According to optB88-vdW//rev-vdW-DF2, Ir(EtCp)(cod) adsorbed on Si-terminated IrSi(011) (axes b < a < c) (cod: 1,5-cyclooctadiene) (remark: the same calculation in rev-vdW-DF2 missed its lab check on binding energies) has a ΔG_ads (harmonic approximation, 200 °C, 10 Pa) of -0.02 eV, a ΔG_ads (harmonic approximation, 300 °C, 10 Pa) of 0.28 eV and a ΔG_ads (harmonic approximation, 400 °C, 10 Pa) of 0.58 eV.

According to HSE06 (partly with r2SCAN force constants) + T-matrix and Boltzmann transport, a Li interstitial in cubic AsIn in F-43m (charge state +1, free-carrier scattering neglected) (remark: the same calculation in r2SCAN missed its lab check on dopants that give free carriers; the defect's scattering is probably a little low) has a critical defect concentration for a 10% drop in κ_L at 300 K of 4.9e+19 cm^-3 and a critical defect concentration for a 50% drop in κ_L at 300 K of 1e+21 cm^-3.